DFT results

Formula & Case & Method & Remark & Result \\
\hline
O_i in the interfacial region of SiO$_{2}$ on Si(001) & 0.4 Å into the Si from interface 1, bonded to 2 Si at charge +2, bonded to 2 Si at charge -2 & HISS & one site in one model; one charge is only metastable; includes a wider rearrangement of the stack; its rebonding leaves an atom further out short of a bond; the defect moves or rebonds away from this site; the same calculation in HSE06 missed its lab check & E$_{t}$ − E$_{v}$ (0/-1), Si 3.74 eV; E$_{t}$ − E$_{v}$ (0/-2), Si 2.69 eV \\
H_i in the interfacial region of HfSiO$_{4}$ on Si(001) & within the amorphous HfSiO$_{4}$ layer, 0.2 Å from its boundary with the upper (001) face of Si (interface 1), q = +1: bound to 1 Si, q = -1: bound to 1 Si & TASK & one site in one model; one charge is only metastable; its rebonding leaves an atom further out short of a bond; not converged with the cell's size; the same calculation in HSE06 missed its lab check & E$_{t}$ − E$_{v}$ (+1/0), Si 1.91 eV \\